Simulation summary

Q: What does r2SCAN+rVV10 give for tricarbonyl(trimethylenemethane)ruthenium adsorbed on a full inhibitor layer of butanethiol (bound by BuSH + OH* → C4H9S* + H2O; 5.6 per nm²) on Cu native-oxide surrogate, Cu₂O(100) with 5.6 bridging OH per square nanometer (simulation cell cross-section 1.43 nm²)?
A: The minimum interatomic distance between H of the adsorbed molecule and C of the inhibitor layer is 2.69 Å, the height of the precursor Ru atom above the topmost heavy atom of the undisturbed layer is 3.8 Å and the net Bader charge on the adsorbed molecule is -0.01 e.

Q: What does r2SCAN+rVV10 give for perovskite SrTiO3 with 1 Ba for Sr in 4 formula units ((001) film clamped to the lattice of SrVO3, space group Cmm2, pseudocubic axes a ≤ b) (remark: not checked against measurements; for one orientation of the dopants; the cell is polar, so this may be a frozen ferroelectric's response; omits the quantum motion that keeps real SrTiO3 non-polar; includes local shifts around the defects)?
A: The polarization estimated from nominal ionic charges is 25.7 μC/cm².

Q: What does r2SCAN ΔSCF on r2SCAN+rVV10 geometries give for a C atom (bonded to H, O and 2 C) of intact adsorbed iPrOH on clean Ge(100)-p(2×2) with buckled dimers (0.78 nm⁻² coverage) (remark: less sure, as electrons probably drifted into a level that the hole pulls down)?
A: The C 1s XPS peak position on a binding-energy scale zeroed at the adsorbate-free surface's vacuum level and calibrated with one measured line is 291.71 eV.

Q: What does LAK on r2SCAN geometries give for N-doped 3C-SiC (F-43m, 4.5×10²⁰ cm⁻³, 0.926% of Si sites substituted) (periodically repeated neutral impurity with 3m point symmetry, at the pure host's r2SCAN lattice constants, SOC not included) (remark: not checked against measurements; one dopant per cell can't show mixed charge states)?
A: The number of mobile carriers per dopant in the bands of the host is 0.00.

Task: estimate the optB86b-vdW result for a 5-layer stack of WSe2 in AbA BcB CaC AcA BaB stacking (stacking notation starts at the bottom, capitals mark anions) (remark: not checked against measurements).
Answer: Δz between the facing atomic planes of layers 1 and 2 (bottom layer = 1) 3.197 Å, Δz between the facing atomic planes of layers 2 and 3 (bottom layer = 1) 3.198 Å, Δz between the facing atomic planes of layers 3 and 4 (bottom layer = 1) 3.187 Å and Δz between the facing atomic planes of layers 4 and 5 (bottom layer = 1) 3.198 Å

Q: What does PBEsol on r2SCAN+rVV10 geometries give for an orthorhombic (Pca2_1) Hf₀.₅Zr₀.₅O₂(001) ferroelectric capacitor with Ti-terminated TiN(111) electrodes at zero bias (ordered alloy slab spanning 8 cation planes, NaCl-structure TiN constrained to the film's in-plane lattice, one domain, abrupt interfaces, 1/2 extra nitrogen per outermost cation at the top interface, P referenced to cubic fluorite and pointing at that interface) (remark: not checked against measurements; a band edge is near the Fermi level in r2SCAN+rVV10, so carriers may spill into the film; the reference film became distorted at an interface)?
A: The ΔΦBn (top interface, vs. stoichiometric interface) is -0.15 eV.

Task: estimate the DFT-r2SCAN result for interstitial O in amorphous InGaZnO4 (cooled at 3 K/ps) (charge 0, as a peroxide ion, with O bonded to Ga at 1.89 Å, In at 2.19 Å, and O bonded to Zn at 1.96 Å, In at 2.25 Å, Ga at 2.33 Å) (remark: a learned potential made the glass).
Answer: length of the O-O bond 1.496 Å, highest harmonic vibrational frequency of the defect atoms (host fixed) 859 cm⁻¹ and average net Bader charge on that O -0.71 e

Task: estimate the DFT-PBEsol result for interstitial Mg in α-quartz SiO2 in P3221 (in the lowest form on its migration path) (remark: not checked against measurements).
Answer: relaxation volume in charge state +2 with the Fermi level at the valence band maximum 1.4 Å3 and relaxation volume for q = +2, EF at the CBM 26.4 Å3

Q: What does rev-vdW-DF2//r2SCAN+rVV10 give for tricarbonyl(trimethylenemethane)ruthenium adsorbed on a full inhibitor layer of aniline (bound by aniline + OH* → C6H6N* + H2O; 3.8 per nm²), less one molecule per cell, on disordered RuO2 layer on Ru(0001), with 3.8 OH per nm² (a model of ruthenium's native oxide) (1.57 nm² cell) (remark: not checked against measurements; its electronic state is in doubt; one patch of a glass that a learned potential made)?
A: The molecular adsorption energy (negative if bound) is -0.78 eV.

Q: What does r2SCAN ΔSCF on r2SCAN+rVV10 geometries give for a Ti atom (bonded to 4 Cl, and to O and Ru of the surface) of intact adsorbed TiCl4 on (2×2)-O_hcp/Ru(0001) at θ_O = 0.25 (0.99 nm⁻² coverage) (remark: not checked against measurements; partly dissociated, with a bond stretched by over 18%; at best metastable, as a reacted form is lower; a bond of the surface opens; less sure for a transition metal in a compound)?
A: The work-function-corrected Ti 2p3/2 binding energy shift vs. Ti with 4 bonded Cl neighbours in TiCl₄ vapour (Φ of the adsorbate-free surface added) is -4.27 eV, the initial-state Ti 2p3/2 binding energy shift (vs. Ti bound to 4 Cl in gaseous TiCl₄, work function of the adsorbate-free surface added) is -1.07 eV and the core-hole screening part of ΔEB(Ti 2p3/2) relative to Ti coordinated by 4 Cl in TiCl₄(g), with the adsorbate-free work function Φ added is -3.20 eV.

Task: estimate the r2SCAN ΔSCF on r2SCAN+rVV10 geometries result for a surface W atom (bonded to 10 W, and to Al of the adsorbate; level with the adsorbate-free surface's top heavy atom; W-W 2.64 to 3.30 Å, W-adsorbate Al 2.70 Å; one of 2 alike) beside the adsorbed product of the step AlMe3 → AlMe2* + Me* on bare W(110) surface (0.88 nm⁻² coverage) (remark: its lab check passed, but had no case like this; the product may have lower forms).
Answer: W 4f7/2 binding energy (referenced to the Fermi level, calibrated to one measured line) 30.90 eV, W 4f7/2 core-level shift with respect to the substrate line -0.49 eV, W 4f7/2 XPS shift due to initial-state effects, measured from the substrate's own peak -0.36 eV and W 4f7/2 final-state shift vs. the substrate line -0.13 eV

Q: What does B3LYP-D4/C-PCM give for the aqueous cleavage of the Si-O bond of Si(CH3)-O at a corner of the cage Si4O6, whose other corners bear H (a cluster model of a low-k organosilicate) by H3PO4 (associative pathway, 3 additional explicit waters, etchant concentration 1 mol/L) (remark: this method missed its lab check)?
A: The rise in G at 25 °C evaluated between the same two points as the ωB97M-V barrier is 60.8 kJ mol⁻¹.

Task: estimate the DFT-HSE06 result for hydrogen interstitial defect in amorphous In-Ga-Zn oxide of metal composition In:Ga:Zn = 1:4:1 (mean over 7 sites with 2 Ga around the hydroxyl's O, Fermi level at the conduction band minimum, against ½H2) (remark: a learned potential made the glass; not checked against measurements).
Answer: energy required to form the defect in charge state +1 -0.21 eV

Q: What does r2SCAN+rVV10 give for one Ar atom in a-SiBCN containing 8 at.% H (Si₂₈B₂₄N₅₄C₈H₁₀ cell) (saddle-point configuration, bottleneck ring of one model cell (8 Si, 3 B, 11 N), center-to-nearest-atom distance 1.98 Å in the undisturbed glass, minimum contact distance 2.27 Å (Ar···H)) (remark: the glass is a bond-switching model)?
A: The maximum guest harmonic frequency in the frozen-host approximation is 290 cm⁻¹ and the harmonic vibrational frequency of the guest's 2nd highest mode with the glass atoms frozen is 150 cm⁻¹.

Q: What does DFT-r2SCAN give for Zr at the Σ13 (320)[001] symmetric tilt grain boundary in fcc Cu (one solute atom per 0.69 nm²) (remark: this method missed its lab check)?
A: The min E_seg vs. substitutional solute in bulk Cu (E_seg < 0: segregation favored) is -1.29 eV.

Task: estimate the RPBE on rescaled r2SCAN geometries result for interstitial O in WC in P-6m2 (most stable site, O next to 3 W and 6 C, O taken from O2 gas) (remark: not checked against measurements).
Answer: dissolution energy neglecting zero-point vibrations 2.49 eV and heat of solution with the ZPE correction calculated in r2SCAN 2.58 eV

Q: What does ωB97M-V without VV10//ωB97X-D3(BJ) give for gaseous RhMeCl (name: chloro(methyl)rhodium)?
A: The molecular dipole moment is 4.32 D.

Q: What does r2SCAN ΔSCF on HSE06 geometries give for an N atom (bonded to 1 H at 1.02 Å and 3 Si at 1.79 to 1.91 Å; 3.4 Å from the defect's centre; 3.2 Å into the amorphous Si3N4 from the interface at the metal face (0001) of Al0.25Ga0.75N) at an N vacancy (charge 0; spin moment 1 μB; 3.4 Å into the amorphous Si3N4 from the interface at the metal face (0001) of Al0.25Ga0.75N) in a stack of Si₃N₄/Al₀.₂₅Ga₀.₇₅N stack with interfaces on the polar Al₀.₂₅Ga₀.₇₅N faces (remark: atoms' shifts narrowly missed their lab check; one small model of the interface; the mean of any spin-split line; includes this model's interface dipole)?
A: The N 1s core-level shift relative to the mean binding energy inside defect-free Al₀.₂₅Ga₀.₇₅N is 2.49 eV.

Q: What does rev-vdW-DF2 on r2SCAN+rVV10 geometries give for one Na atom on free-standing graphene with a six-atom hole (one ring) whose 6 rim atoms are replaced by O (remark: the same calculation in r2SCAN+rVV10 missed its lab check)?
A: The binding energy at the most stable site, relative to the free atom (positive = bound) is 1.73 eV and the energy relative to an adatom on the pristine sheet at its deepest site is -1.02 eV.

Q: What does r2SCAN+rVV10//rev-vdW-DF2 give for HCl adsorbed on Al/Ni-terminated NiAl(110) precovered with 8.5 O per nm² (0.94 nm² cell) (remark: the same calculation in rev-vdW-DF2 missed its lab check on clean surfaces)?
A: The adsorption energy (negative values indicate binding) is -0.30 eV and the ΔΔE_ads vs. clean surface (positive = weaker binding) is -0.06 eV.

Task: estimate the DFT-PBEsol result for wurtzite GaN with Be on 25% of the cation sites and Si on 25% of the cation sites (stress-free, one quasi-random Ga24Be12Si12N48 cell) (remark: the same calculation in r2SCAN+rVV10 missed its lab check).
Answer: optical dielectric constant normal to the c-axis 5.29 and ε∞,∥ 5.47

Task: estimate the LAK ΔSCF on r2SCAN geometries result for an In atom (neighbours O at 2.15, 2.18, 2.23, 2.24, 2.27 and 2.36 Å; nearest metal Ga at 3.22 Å; 2.99 Å from the defect) at interstitial H (charge +1; as a hydroxyl; nearest metals In at 2.6 Å, In at 2.7 Å, In at 2.8 Å, In at 2.9 Å and In at 3.0 Å) in non-crystalline In-Ga oxide of metal composition In:Ga = 3:1 (remark: not checked against measurements; a learned potential made the glass; includes a lasting rearrangement of the glass; without the cell's charged background, about 0.2 eV higher per unit of positive charge).
Answer: In 3d XPS binding energy shift vs. the mean over In atoms in the defect-free film 0.59 eV

Q: What does DFT-PBEsol give for Ce-doped monoclinic HfO₂ (P21/c) with 3.12% of cation sites substituted (σ = 0, single SQS configuration, Hf₃₁CeO₆₄)?
A: The mean static relative permittivity at constant strain is 18.7, the lowest principal static κ at fixed strain is 15.4, the middle principal static relative permittivity at fixed strain is 19.3 and the largest principal static εr at constant strain is 21.4.

Task: estimate the LAK ΔSCF on r2SCAN geometries result for the metal atom (of those within 4 Å) whose 1s level changes most at an O vacancy (charge +2) in non-crystalline In-Zn oxide of metal composition In:Zn = 1:1 (remark: not checked against measurements; a learned potential made the glass; some sites aren't minima in HSE06; some sites include a lasting rearrangement of the glass).
Answer: 1σ spread of the In 3d core-level binding-energy shift over 7 sites where that atom is In 0.28 eV